Computed values

SiO2 (ATO, 230 K, 3.5 bar), 10% Kr in Ar, desorption at 0.02 bar
functional: VASP (rev-vdW-DF2)
gravimetric working capacity: 0.143 mmol/g